Calculated properties

| compound | space group | case | functional | cleavage energy [J/m2] |
|---|---|---|---|---|
| hexagonal GaSe | P-6m2, #187 | 2D slab, 3 layers | LDA | 0.14 |